Pd<sub>2</sub>InF<sub>8</sub> [C2/m, no. 12], -1% uniaxial strain along [010] by r2SCAN meta-GGA (remark: without LO-TO splitting) => ω<sub>max</sub>(Γ) 603 cm^-1
D022 VAl<sub>3</sub> [I4/mmm, no. 139], +4.5% shear strain between [100] and [001] by PET-OMat-S (machine-learned potential) (remark: without LO-TO splitting) => ω<sub>max</sub>(Γ) 386 cm^-1